Calculated properties

Task: estimate the DD-r2SCAN result for a nearest-neighbor P_N–Ca_Ga pair in hexagonal gallium(III) nitride (net spin 0 μB at charge +1 and 1 μB at charge 0, in a metastable form at charge 0) (remark: a lower electronic state was found; the carrier changes its orbital on the way; one vibration describes it poorly; from an extrapolated curve; such barriers missed their lab check, and real ones can be far lower).
Answer: ΔEb for electron capture, q = +1 (classical, from potential energy curves along the configuration coordinate) 0.00 eV

Task: estimate the DD-r2SCAN result for Zn on Ga's site next to a vacancy of As in zinc-blende GaAs (F-43m) (net spin 1 μB at charge +1 and 0 μB at charge 0, in a metastable form at charge 0) (remark: one charge is never the lowest (negative U); one vibration describes it poorly; such barriers missed their lab check, and real ones can be far lower).
Answer: classical barrier for hole capture at charge state 0 (configuration-coordinate diagram) 0.15 eV

Task: estimate the r2SCAN result for interstitial Al in wurtzite AlN (P63mc) (net spin 1 μB at charge +2 and 0 μB at charge +1) (remark: one charge is never the lowest (negative U); such barriers missed their lab check, and real ones can be far lower).
Answer: ΔEb for electron capture, q = +2 (classical, from potential energy curves along the configuration coordinate) 0.23 eV, non-radiative electron-capture barrier by Marcus theory, starting from charge state +2 0.08 eV, classical barrier for hole capture at charge state +1 (configuration-coordinate diagram) 1.19 eV and hole capture barrier from Marcus theory (initial charge state +1) 0.66 eV

Task: estimate the DD-r2SCAN result for the point defect Hg_Ti in rutile titania (P4_2/mnm) (net spin 0 μB at charge 0 and 1 μB at charge -1, in a metastable form at charge 0) (remark: one charge is never the lowest (negative U); depends on the cell's size; the host also self-traps holes; such barriers missed their lab check, and real ones can be far lower).
Answer: classical barrier for hole capture at charge state -1 (configuration-coordinate diagram) 0.00 eV and hole capture barrier from Marcus theory (initial charge state -1) 0.00 eV

Q: What does r2SCAN give for Sc on Si's site next to interstitial C in 4H-SiC (P63mc) (on the quasi-cubic site of Si, net spin 1 μB at charge 0 and 0 μB at charge -1, in a metastable form at charge -1) (remark: from an extrapolated curve; such barriers missed their lab check, and real ones can be far lower)?
A: The classical barrier for hole capture at charge state -1 (configuration-coordinate diagram) is 0.77 eV.

Task: estimate the DD-r2SCAN result for a nearest-neighbor Vac_Ga–N_O pair in β-gallium(III) oxide (on the Ga site with 4 O neighbours at a mean 1.84 Å and the O site with 3 Ga neighbours at a mean 1.87 Å, net spin 0 μB at charge +2 and 1 μB at charge +1) (remark: one charge is never the lowest (negative U); the same atoms are lower as another defect; it has rearranged away from the named sites; from an extrapolated curve; such barriers missed their lab check, and real ones can be far lower).
Answer: ΔEb for electron capture, q = +2 (classical, from potential energy curves along the configuration coordinate) 0.06 eV

Q: What does DD-r2SCAN give for Ge on Si's site next to Sn on Si's site in alpha-quartz SiO2 (P3221) (net spin 1 μB at charge -1 and 0 μB at charge -2) (remark: the same atoms are lower as another defect; such barriers missed their lab check, and real ones can be far lower)?
A: The ΔEb for electron capture, q = -1 (classical, from potential energy curves along the configuration coordinate) is 0.07 eV and the non-radiative electron-capture barrier by Marcus theory, starting from charge state -1 is 0.06 eV.

Q: What does HSE06 give for a nearest-neighbor N_Si–C_Si pair in diamond cubic silicon (net spin 1 μB at charge 0 and 0 μB at charge -1) (remark: such barriers missed their lab check, and real ones can be far lower)?
A: The ΔEb for electron capture, q = 0 (classical, from potential energy curves along the configuration coordinate) is 0.56 eV, the non-radiative electron-capture barrier by Marcus theory, starting from charge state 0 is 0.41 eV and the hole capture barrier from Marcus theory (initial charge state -1) is 0.45 eV.

Task: estimate the r2SCAN result for N on O's site next to a vacancy of O in monoclinic HfO2 (P21/c) (on the O site with 3 Hf neighbours at a mean 2.08 Å and the O site with 3 Hf neighbours at a mean 2.08 Å, net spin 1 μB at charge +2 and 0 μB at charge +1, in a metastable form at charge +1) (remark: one charge is never the lowest (negative U); such barriers missed their lab check, and real ones can be far lower).
Answer: ΔEb for electron capture, q = +2 (classical, from potential energy curves along the configuration coordinate) 1.30 eV and non-radiative electron-capture barrier by Marcus theory, starting from charge state +2 1.28 eV

Task: estimate the HISS result for the point defect Sn_La in hexagonal lanthana (net spin 1 μB at charge 0 and 0 μB at charge -1) (remark: one charge is never the lowest (negative U); the host also self-traps holes; such barriers missed their lab check, and real ones can be far lower).
Answer: classical barrier for hole capture at charge state -1 (configuration-coordinate diagram) 0.86 eV and hole capture barrier from Marcus theory (initial charge state -1) 0.64 eV

Q: What does HSE06 give for Cl on O's site in Cu2O (Pn-3m) (net spin 0 μB at charge +1 and 1 μB at charge 0) (remark: it has rearranged away from the named sites; one charge is never the lowest (negative U); one vibration describes it poorly; such barriers missed their lab check, and real ones can be far lower)?
A: The classical barrier for hole capture at charge state 0 (configuration-coordinate diagram) is 0.41 eV.

Q: What does r2SCAN give for the point defect Sc_Sn in rutile stannic oxide (net spin 1 μB at charge 0 and 0 μB at charge -1) (remark: depends on the cell's size; from an extrapolated curve; such barriers missed their lab check, and real ones can be far lower)?
A: The ΔEb for electron capture, q = 0 (classical, from potential energy curves along the configuration coordinate) is 1.21 eV.

Q: What does HISS give for a nearest-neighbor H_i–C_O pair in cubic indium(III) oxide (net spin 0 μB at charge +3 and 1 μB at charge +2, in a metastable form at charge +3) (remark: it has rearranged away from the named sites; one charge is never the lowest (negative U); the host also self-traps holes; such barriers missed their lab check, and real ones can be far lower)?
A: The classical barrier for hole capture at charge state +2 (configuration-coordinate diagram) is 0.05 eV and the hole capture barrier from Marcus theory (initial charge state +2) is 0.03 eV.

Task: estimate the r2SCAN result for the point defect Pb_Al in α-aluminum oxide (R-3c) (net spin 0 μB at charge +1 and 1 μB at charge 0) (remark: such barriers missed their lab check, and real ones can be far lower).
Answer: ΔEb for electron capture, q = +1 (classical, from potential energy curves along the configuration coordinate) 0.90 eV, non-radiative electron-capture barrier by Marcus theory, starting from charge state +1 1.03 eV, classical barrier for hole capture at charge state 0 (configuration-coordinate diagram) 0.91 eV and hole capture barrier from Marcus theory (initial charge state 0) 0.61 eV

Task: estimate the DD-r2SCAN result for the point defect Zn_Hf in tetragonal hafnium orthosilicate (I4_1/amd) (net spin 2 μB at charge +2 and 1 μB at charge +1) (remark: the same atoms are lower as another defect; from an extrapolated curve; such barriers missed their lab check, and real ones can be far lower).
Answer: classical barrier for hole capture at charge state +1 (configuration-coordinate diagram) 0.04 eV and hole capture barrier from Marcus theory (initial charge state +1) 0.06 eV

Task: estimate the HISS result for the point defect N_O in monoclinic zirconium dioxide (P2_1/c) (on the O site with 3 Zr neighbours at a mean 2.09 Å, net spin 0 μB at charge +5 and 1 μB at charge +4) (remark: it has rearranged away from the named sites; an unsure charge correction; the host also self-traps holes; such barriers missed their lab check, and real ones can be far lower).
Answer: classical barrier for hole capture at charge state +4 (configuration-coordinate diagram) 0.02 eV and hole capture barrier from Marcus theory (initial charge state +4) 0.02 eV

Task: estimate the HISS result for the point defect Zn_C in cubic diamond (carbon) (net spin 3 μB at charge +1 and 2 μB at charge 0) (remark: the spin is unsure; such barriers missed their lab check, and real ones can be far lower).
Answer: classical barrier for hole capture at charge state 0 (configuration-coordinate diagram) 1.83 eV and hole capture barrier from Marcus theory (initial charge state 0) 1.27 eV

Task: estimate the DD-r2SCAN result for the point defect P_S in cubic zinc sulphide (net spin 1 μB at charge +2 and 0 μB at charge +1) (remark: one charge is never the lowest (negative U); from an extrapolated curve; such barriers missed their lab check, and real ones can be far lower).
Answer: classical barrier for hole capture at charge state +1 (configuration-coordinate diagram) 0.05 eV and hole capture barrier from Marcus theory (initial charge state +1) 0.06 eV

Task: estimate the HSE06 result for a nearest-neighbor C_N–B_Si pair in beta-silicon nitride (P6_3/m) (on the N site with 3 Si neighbours at a mean 1.74 Å, net spin 1 μB at charge -1 and 0 μB at charge -2, in a metastable form at charge -1) (remark: the pair isn't bound at some charges; from an extrapolated curve; such barriers missed their lab check, and real ones can be far lower).
Answer: classical barrier for hole capture at charge state -2 (configuration-coordinate diagram) 1.73 eV

Q: What does HISS give for the point defect N_O in C-type yttria (net spin 1 μB at charge +2 and 0 μB at charge +1) (remark: one charge is never the lowest (negative U); the spin is unsure; the host also self-traps holes; such barriers missed their lab check, and real ones can be far lower)?
A: The classical barrier for hole capture at charge state +1 (configuration-coordinate diagram) is 0.29 eV and the hole capture barrier from Marcus theory (initial charge state +1) is 0.30 eV.

Q: What does r2SCAN give for the point defect Pt_Ge in rutile germania (P4_2/mnm) (net spin 1 μB at charge +1 and 0 μB at charge 0) (remark: such barriers missed their lab check, and real ones can be far lower)?
A: The ΔEb for electron capture, q = +1 (classical, from potential energy curves along the configuration coordinate) is 1.24 eV.

Q: What does HISS give for Zn on Ti's site in tetragonal SrTiO3 (I4/mcm) (net spin 0 μB at charge 0 and 1 μB at charge -1) (remark: one charge is never the lowest (negative U); one vibration describes it poorly; depends on the cell's size; may include a distortion of the host itself; from an extrapolated curve; such barriers missed their lab check, and real ones can be far lower)?
A: The ΔEb for electron capture, q = 0 (classical, from potential energy curves along the configuration coordinate) is 0.37 eV, the non-radiative electron-capture barrier by Marcus theory, starting from charge state 0 is 0.25 eV and the hole capture barrier from Marcus theory (initial charge state -1) is 0.42 eV.

Task: estimate the HISS result for Nb on In's site in zinc-blende InP (F-43m) (net spin 1 μB at charge +1 and 2 μB at charge 0) (remark: such barriers missed their lab check, and real ones can be far lower).
Answer: ΔEb for electron capture, q = +1 (classical, from potential energy curves along the configuration coordinate) 1.37 eV, non-radiative electron-capture barrier by Marcus theory, starting from charge state +1 1.23 eV and hole capture barrier from Marcus theory (initial charge state 0) 0.30 eV

Q: What does r2SCAN give for the point defect Vac_O in periclase (magnesia) (net spin 1 μB at charge +1 and 0 μB at charge 0) (remark: such barriers missed their lab check, and real ones can be far lower)?
A: The ΔEb for electron capture, q = +1 (classical, from potential energy curves along the configuration coordinate) is 0.50 eV, the non-radiative electron-capture barrier by Marcus theory, starting from charge state +1 is 0.43 eV, the classical barrier for hole capture at charge state 0 (configuration-coordinate diagram) is 0.81 eV and the hole capture barrier from Marcus theory (initial charge state 0) is 0.79 eV.